DFT results

Crystal  Symmetry  Case  Theory  Remark  Result
surface-hydroxylated m-ZrO2(-111) (4.5 OH_br/nm²)  -  C atom (in C4H12NSi; bonded to 3 H and C; one of 2 alike) of the adsorbed product of the step O-H* + SiH2(NEt2)2 → O-SiH2(NEt2)* + HNEt2, adsorption density 0.75 nm⁻²  PBEsol ΔSCF on r²SCAN+rVV10 geometries  not checked against measurements; the product may have lower forms  core-level C 1s binding-energy shift (relative to C bonded to 3 H and C in gaseous SiH2(NEt2)2) -0.63 eV
reaction NH2* + O* → NH* + OH* on Al-terminated γ-TiAl(110)  -  -  r²SCAN+rVV10//rev-vdW-DF2  not checked against measurements; the slab's lower magnetic state isn't used  reaction energy for separately adsorbed reactants and products 0.73 eV
gaseous TiCl4(PH3)⁻  -  doublet, anion of: tetrachloro(phosphine)titanium  ωB97X-D3(BJ)  -  Hirshfeld ρ_spin(PH₃) 0.02
gaseous [Zn(NiPr2)2]2  -  -  PBE0-D3(BJ)  -  dipole moment 0.37 D; energy of the highest-lying occupied molecular orbital -5.00 eV; calculated energy difference between the LUMO and the HOMO 4.75 eV; zero-point energy (ZPE) 2050.7 kJ/mol; standard-state entropy at 298 K 982 J/(mol K); harmonic vibrational frequency of the most intense IR band 3125 1/cm
the reaction Al(CH3CH(CH2)CH3)3* + TiCl4* → Al(CH3CH(CH2)CH3)3Cl* + TiCl3* on Al-terminated Al3Ti(110)  -  -  optB88-vdW//rev-vdW-DF2  the same calculation in rev-vdW-DF2 missed its lab check; the saddle is only one stage's, and another may be higher; DFT didn't follow the whole path  ΔE‡ from the separately adsorbed reactants 1.20 eV
gaseous SFBr  -  name: bromofluorosulfur  r²SCAN-D4//ωB97X-D3(BJ)  -  adiabatic ionization energy 9.25 eV
interstitial N2 molecule in amorphous In-Ga-Zn oxide (In:Ga:Zn = 2:1:1)  -  void-adjacent site where it sits as molecular N2 in charge state 0, neither N bonded to a metal, EF at the CBM, relative to N2 gas  r2SCAN  a learned potential made the glass; not checked against measurements; without dispersion; one site in one model  formation energy in charge state 0 1.20 eV
B19 MoRh  Pmma  r2SCAN-optimized geometry with lattice parameters b < a < c  r²SCAN + Boltzmann transport with a constant mean free path  this method missed its lab check; the lattice has imaginary phonons at 295 K in one or more functionals  apparent carrier conc. n_Hall at 295 K (from magnitude of avg. RH) 4.44 ×10²² cm⁻³; Hall-effect mobility at 295 K per nm of carrier mean free path 2.22 cm² V⁻¹ s⁻¹
aqueous-phase [Ga(C3H3NS)(H2O)5]3+  -  octahedral, singlet, ligand bound by 1 ring N; ligand, in any protonation state: thiazole  ωB97M-V/SMD//B3LYP-D4 with no outer waters  -  Wiberg bond order of the Ga–N(ring) bond 0.47; smallest Ga–O(water) Wiberg bond index (WBI) 0.39; highest WBI among the Ga–H2O bonds 0.40
H-covered Si(110) surface, apart from the reacting sites  -  reaction GeH3Cl(g) → GeH3* + Cl* (dissociative adsorption) at two bonded surface atoms (bare Si and bare Si), 1.25 nm² surface cell  transition-state theory on r²SCAN+rVV10  this method missed its lab check on barriers  log10 of the reaction rate per free site in s⁻¹ from the gas at 1 Torr and 400 °C 4.2; log10 of the reaction rate per free site in s⁻¹ from the gas at 1 Torr and 600 °C 3.7; log10 of the reaction rate per free site in s⁻¹ from the gas at 1 Torr and 800 °C 3.4; log10 of the reaction rate per free site in s⁻¹ from the gas at 1 Torr and 1000 °C 3.2; lg(k/s⁻¹), adsorbed state → TS, at 400 °C 11.7; lg(k/s⁻¹), adsorbed state → TS, at 600 °C 11.8
gaseous AlH2(OH)  -  name: dihydrido(hydroxo)aluminium  ωB97X-D3(BJ)  -  centre-to-ligand Al–H distance 1.574 Å; Al–O distance 1.699 Å; H–Al–H angle 124 deg; minimum H-Al-O angle 116 deg; largest hydrogen–aluminum–oxygen bond angle 120 deg
aqueous silicon–hydrogen bond oxidation in the Si(GeH3)3–H cluster model of SiGe with H2O2 as the oxidant  -  microsolvated by 3 additional H2O, c(etchant) = 1 mol/L, oxidation in multiple steps  ωB97M-V/SMD//B3LYP-D4  this method missed its lab check  contribution of the gas-phase electronic energy to Δ‡G at T = 25 °C 67.3 kJ/mol; continuum solvation contribution to the Gibbs energy of activation at 25 °C 32.2 kJ/mol; zero-point energy contribution to the Gibbs free energy of activation at 25 °C -5.3 kJ/mol; thermal enthalpy contribution to ΔG‡ at 25 °C 1.8 kJ/mol; contribution of the entropy of activation to ΔG‡ at 25 °C (−TΔS‡) 50.3 kJ/mol